DFT results

At the harmonic transition-state theory on r2SCAN+rVV10//rev-vdW-DF2 level, adsorbed CH3NH splitting into adsorbed CH3 and NH on θ-CuAl2(101) (Al/Cu-terminated) (remark: the same calculation in rev-vdW-DF2 missed its lab check on barriers) shows a decadic logarithm of the forward rate coefficient in s⁻¹ at 200 °C of -8.6, a decadic logarithm of the forward rate coefficient in s⁻¹ at 300 °C of -4.6, a decadic logarithm of the forward rate coefficient in s⁻¹ at 400 °C of -1.8 and a common logarithm of the rate constant of the back reaction in s⁻¹ per site, at 300 °C and unit coverages of -9.4.